Simulation summary

HSE06 predicts that V3HfP2 (I4mm) (under biaxial strain of +1.5% in the (110) plane, other dimensions fixed) has a lowest ω_opt(Γ) (< 0 if imaginary) of 102.5 cm-1.